Calculated properties

HSE06-D3//r2SCAN+rVV10 gives atomic S adsorbed on Si(100)-(2×1), with one Cl on each dimer atom (coverage 0.85 per nm²) (remark: not checked against measurements; a bond of the surface opens) an adsorption energy (negative if bound) of -4.23 eV.